First-principles data

When Ce-doped InGaZnO4 (R3m, 25% of In sites substituted, 3.1×10²¹ cm⁻³) (crystalline, Ga and Zn in distinct layers, ordered neutral dopants, lattice constants fixed at pristine r2SCAN values, SOC neglected) is calculated with TASK on r2SCAN geometries (remark: not checked against measurements; dopant states pin the Fermi level, so the carrier count is an estimate), the mean energy of the minority-spin Ce f level in the conduction band (above the valence band edge) is 5.41 eV, the bottom of the minority-spin Ce f level in the conduction band (above the valence band edge) is 5.18 eV, the top of the minority-spin Ce f level in the conduction band (above the valence band edge) is 5.78 eV, the filling of the minority-spin Ce f level in the conduction band is 0.0 % and the share on Ce of the minority-spin Ce f level in the conduction band is 94 %.

We ran LAK on r2SCAN geometries on InGaZnO4 (R3m) with Ce on 11.1% of the Ga sites (1.4×10²¹ cm⁻³) (crystal with Ga and Zn in separate layers, periodic array of neutral dopants, at the undoped r2SCAN lattice, no spin-orbit coupling) (remark: not checked against measurements; dopant states pin the Fermi level, so the carrier count is an estimate) and found that its mean energy of the minority-spin Ce f level in the conduction band (above the valence band edge) is 4.56 eV, its bottom of the minority-spin Ce f level in the conduction band (above the valence band edge) is 4.22 eV, its top of the minority-spin Ce f level in the conduction band (above the valence band edge) is 5.10 eV, its filling of the minority-spin Ce f level in the conduction band is 0.0 % and its share on Ce of the minority-spin Ce f level in the conduction band is 87 %.